Crystal	Symmetry	System	Method	Remark	Result
Ga5AlP2As4	R3, No. 146	ε_[1-100] = +3.6%, uniaxial	r2SCAN meta-GGA	without LO-TO splitting	highest zone-center phonon 406 cm⁻¹
Rb3Cd2Cl7	I4/mmm, No. 139	-	optB88-vdW	-	shear modulus (Hill average) 10.44 GPa; Young's modulus (Hill average) 27.58 GPa; elastic constant C11 51.22 GPa; elastic constant C12 11.30 GPa; elastic constant C13 14.95 GPa